{"compound": "isolated system of one neutral silicon atom and one neutral cobalt atom", "system": "lowest-lying state found, measured from the free-atom dissociation limit", "method": "scalar-relativistic LDA", "remark": "not checked against measurements", "interaction potential at an internuclear distance of 0.2 Å [eV]": 7223.3, "interaction potential at an internuclear distance of 0.25 Å [eV]": 4598.8, "interaction potential at an internuclear distance of 0.3 Å [eV]": 3001.8, "interaction potential at an internuclear distance of 0.35 Å [eV]": 2026.9, "interaction potential at an internuclear distance of 0.4 Å [eV]": 1415.3, "interaction potential at an internuclear distance of 0.45 Å [eV]": 1014.2}
{"compound": "isolated system of one neutral boron atom and one neutral rhodium atom", "system": "lowest-lying state found, measured from the free-atom dissociation limit", "method": "scalar-relativistic CCSD(T)", "remark": "not checked against measurements", "interaction potential at an internuclear distance of 0.125 Å [eV]": 10304.1, "interaction potential at an internuclear distance of 0.15 Å [eV]": 7460.9, "interaction potential at an internuclear distance of 0.2 Å [eV]": 4400.5, "interaction potential at an internuclear distance of 0.25 Å [eV]": 2822.9, "interaction potential at an internuclear distance of 0.3 Å [eV]": 1861.8, "interaction potential at an internuclear distance of 0.35 Å [eV]": 1263.8}
{"compound": "an isolated pair of neutral Tc and Ta atoms", "system": "lowest electronic state found, relative to the separate atoms", "method": "scalar-relativistic ωB97M-V", "remark": "not checked against measurements; lacks spin-orbit coupling, which matters here", "interaction potential at an internuclear distance of 1.1 Å [eV]": 124.1, "interaction potential at an internuclear distance of 1.2 Å [eV]": 72.23, "interaction potential at an internuclear distance of 1.3 Å [eV]": 40.60, "interaction potential at an internuclear distance of 1.4 Å [eV]": 21.27, "interaction potential at an internuclear distance of 1.5 Å [eV]": 9.624, "interaction potential at an internuclear distance of 1.6 Å [eV]": 2.826}
{"compound": "isolated system of one neutral antimony atom and one neutral thallium atom", "system": "lowest-lying state found, measured from the free-atom dissociation limit", "method": "scalar-relativistic CCSD(T)", "remark": "not checked against measurements; lacks spin-orbit coupling, which matters here", "interaction potential at an internuclear distance of 2 Å [eV]": 3.787, "interaction potential at an internuclear distance of 2.2 Å [eV]": 0.958, "interaction potential at an internuclear distance of 2.4 Å [eV]": -0.435, "interaction potential at an internuclear distance of 2.6 Å [eV]": -1.017}
{"compound": "isolated system of one neutral nitrogen atom and one neutral phosphorus atom", "system": "lowest-lying state found, measured from the free-atom dissociation limit", "method": "scalar-relativistic LDA", "remark": "not checked against measurements", "interaction potential at an internuclear distance of 0.8 Å [eV]": 65.17, "interaction potential at an internuclear distance of 0.9 Å [eV]": 33.98, "interaction potential at an internuclear distance of 1 Å [eV]": 14.66, "interaction potential at an internuclear distance of 1.1 Å [eV]": 3.361, "interaction potential at an internuclear distance of 1.2 Å [eV]": -2.925, "interaction potential at an internuclear distance of 1.3 Å [eV]": -6.143}
{"compound": "an isolated pair of neutral Si and Cs atoms", "system": "lowest electronic state found, relative to the separate atoms", "method": "scalar-relativistic r²SCAN", "remark": "not checked against measurements", "interaction potential at an internuclear distance of 0.25 Å [eV]": 8085.4, "interaction potential at an internuclear distance of 0.3 Å [eV]": 5392.9, "interaction potential at an internuclear distance of 0.35 Å [eV]": 3696.1, "interaction potential at an internuclear distance of 0.4 Å [eV]": 2593.6, "interaction potential at an internuclear distance of 0.45 Å [eV]": 1880.8, "interaction potential at an internuclear distance of 0.5 Å [eV]": 1408.2}
{"compound": "isolated system of one neutral scandium atom and one neutral ruthenium atom", "system": "lowest-lying state found, measured from the free-atom dissociation limit", "method": "scalar-relativistic PBE0", "remark": "not checked against measurements", "interaction potential at an internuclear distance of 0.25 Å [eV]": 9593.9, "interaction potential at an internuclear distance of 0.3 Å [eV]": 6396.1, "interaction potential at an internuclear distance of 0.35 Å [eV]": 4307.7, "interaction potential at an internuclear distance of 0.4 Å [eV]": 2994.8, "interaction potential at an internuclear distance of 0.45 Å [eV]": 2154.2, "interaction potential at an internuclear distance of 0.5 Å [eV]": 1586.1}
{"compound": "isolated system of one neutral lithium atom and one neutral cadmium atom", "system": "lowest-lying state found, measured from the free-atom dissociation limit", "method": "scalar-relativistic Hartree-Fock", "remark": "not checked against measurements", "interaction potential at an internuclear distance of 2.4 Å [eV]": 0.503, "interaction potential at an internuclear distance of 2.6 Å [eV]": 0.259}
{"compound": "isolated system of one neutral beryllium atom and one neutral xenon atom", "system": "lowest-lying state found, measured from the free-atom dissociation limit", "method": "scalar-relativistic PBE0", "remark": "not checked against measurements", "interaction potential at an internuclear distance of 2.6 Å [eV]": 0.588, "interaction potential at an internuclear distance of 2.8 Å [eV]": 0.353, "interaction potential at an internuclear distance of 3 Å [eV]": 0.204, "interaction potential at an internuclear distance of 3.25 Å [eV]": 0.096, "interaction potential at an internuclear distance of 3.5 Å [eV]": 0.039, "interaction potential at an internuclear distance of 3.75 Å [eV]": 0.011}
{"compound": "an isolated pair of neutral He and Li atoms", "system": "lowest electronic state found, relative to the separate atoms", "method": "scalar-relativistic ωB97M-V", "remark": "not checked against measurements", "interaction potential at an internuclear distance of 2 Å [eV]": 0.282, "interaction potential at an internuclear distance of 2.2 Å [eV]": 0.224, "interaction potential at an internuclear distance of 2.4 Å [eV]": 0.173, "interaction potential at an internuclear distance of 2.6 Å [eV]": 0.132, "interaction potential at an internuclear distance of 2.8 Å [eV]": 0.099, "interaction potential at an internuclear distance of 3 Å [eV]": 0.073}
{"compound": "isolated system of one neutral cesium atom and one neutral lutetium atom", "system": "lowest-lying state found, measured from the free-atom dissociation limit", "method": "scalar-relativistic LDA", "remark": "not checked against measurements", "interaction potential at an internuclear distance of 2.6 Å [eV]": 0.430, "interaction potential at an internuclear distance of 2.8 Å [eV]": -0.080, "interaction potential at an internuclear distance of 3 Å [eV]": -0.337, "interaction potential at an internuclear distance of 3.25 Å [eV]": -0.452}
{"compound": "isolated system of one neutral beryllium atom and one neutral boron atom", "system": "lowest-lying state found, measured from the free-atom dissociation limit", "method": "scalar-relativistic LDA", "remark": "not checked against measurements", "interaction potential at an internuclear distance of 1.2 Å [eV]": 2.811, "interaction potential at an internuclear distance of 1.3 Å [eV]": 0.788, "interaction potential at an internuclear distance of 1.4 Å [eV]": -0.471, "interaction potential at an internuclear distance of 1.5 Å [eV]": -1.191}
{"compound": "isolated system of one neutral titanium atom and one neutral chromium atom", "system": "lowest-lying state found, measured from the free-atom dissociation limit", "method": "scalar-relativistic r²SCAN", "remark": "not checked against measurements", "interaction potential at an internuclear distance of 0.5 Å [eV]": 999.1, "interaction potential at an internuclear distance of 0.6 Å [eV]": 527.8, "interaction potential at an internuclear distance of 0.7 Å [eV]": 281.9}
{"compound": "an isolated pair of neutral He and Ag atoms", "system": "lowest electronic state found, relative to the separate atoms", "method": "scalar-relativistic Hartree-Fock", "remark": "not checked against measurements", "interaction potential at an internuclear distance of 2.2 Å [eV]": 0.385, "interaction potential at an internuclear distance of 2.4 Å [eV]": 0.249, "interaction potential at an internuclear distance of 2.6 Å [eV]": 0.163, "interaction potential at an internuclear distance of 2.8 Å [eV]": 0.107}
{"compound": "isolated system of one neutral nitrogen atom and one neutral barium atom", "system": "lowest-lying state found, measured from the free-atom dissociation limit", "method": "scalar-relativistic MP2", "remark": "not checked against measurements; less sure, as one determinant describes the pair poorly", "interaction potential at an internuclear distance of 0.3 Å [eV]": 2917.6}
{"compound": "isolated system of one neutral chromium atom and one neutral technetium atom", "system": "lowest-lying state found, measured from the free-atom dissociation limit", "method": "scalar-relativistic CCSD(T)", "remark": "not checked against measurements", "interaction potential at an internuclear distance of 0.3 Å [eV]": 6934.0, "interaction potential at an internuclear distance of 0.35 Å [eV]": 4626.9, "interaction potential at an internuclear distance of 0.4 Å [eV]": 3224.9, "interaction potential at an internuclear distance of 0.45 Å [eV]": 2314.6, "interaction potential at an internuclear distance of 0.5 Å [eV]": 1696.0, "interaction potential at an internuclear distance of 0.6 Å [eV]": 959.2}